Computed values

Calculations on NbCu2Zn3 in P4/mmm with r2SCAN+rVV10 yield an electronic DOS in a window of about ±0.2 eV centered on the Fermi energy of 0.353 states/eV per atom.